First-principles data

Crystal; System; Theory; Remark; In 3d core-level binding energy shift relative to the In average in the defect-free film [eV]
In-Ga-O in the amorphous phase (In:Ga at. ratio 3:1); "In atom (with a share of the trapped electrons; neighbours O at 2.12, 2.15, 2.18, 2.22 and 2.61 Å; nearest metal Ga at 2.61 Å; 3.73 Å from the defect) at interstitial H (charge -1; as a hydroxyl; nearest metals Ga at 2.3 Å, In at 2.4 Å, Ga at 2.6 Å, In at 2.6 Å and In at 3.4 Å)"; r²SCAN ΔSCF; "not checked against measurements; a learned potential made the glass; it may ionize in a larger cell; metals trap two of the electrons, and in HSE06 such forms are almost never as stable as charge +1; without the cell's charged background, about 0.2 eV higher per unit of positive charge"; -0.60
In-Zn-O in the amorphous phase (In:Zn at. ratio 1:1); "In atom (with a share of the trapped electrons; neighbours O at 2.18, 2.21, 2.24 and 2.34 Å; nearest metal Zn at 2.72 Å; 3.32 Å from the defect) at interstitial H (charge -1; as a hydroxyl; nearest metals Zn at 2.5 Å, Zn at 2.6 Å, Zn at 2.7 Å, In at 2.9 Å and Zn at 3.2 Å)"; HSE06 ΔSCF on r²SCAN geometries; "not checked against measurements; a learned potential made the glass; it may ionize in a larger cell; metals trap two of the electrons, and in HSE06 such forms are almost never as stable as charge +1; without the cell's charged background, about 0.2 eV higher per unit of positive charge"; -0.62